Simulation summary

r2SCAN gives tetragonal Y$_{2}$Mn$_{3}$FeSi$_{4}$ (P$\bar{4}$m2) (remark: doubtful) an atomic volume of 15.7 Å³/atom.

PBEsol gives trigonal Gd$_{2}$CN$_{2}$O$_{2}$ (P$\bar{3}$m1) (+1.5% biaxial strain in the (0001) plane) a harmonic average of the effective mass of holes over crystal directions of 2.805 m0, a highest spin magnetic moment among all atomic sites of 6.854 μB, an E$_{strain}$ of 3.899 meV per atom and a ⟨σ$_{∥}$⟩ (tension positive) of 2.861 GPa.